According to PBEsol, cubic barium copper titanium hydride (BaCuTiH6) (space group F-43m) has a computed bandgap of 0.00 eV.